- YGa₂AlN₄ (Pm, #6): PBEsol electron effective mass m* 0.22 m_0
- W₃Ru₃AlSi₂ (P6̄2m, #189), at a pressure of 2 GPa: LAK DOS at the Fermi level 0.658 states/eV per atom